Computed values

- tetragonal NbTiSr₂O₆ (P4/mmm), -3% (001) biaxial strain: DFT-PBE atomic volume 12.3 A^3/atom
- tetragonal Sn₅CuO₆ (P4mm), -1.2% (001) biaxial strain: DFT (LDA) atomic volume 15.8 A^3/atom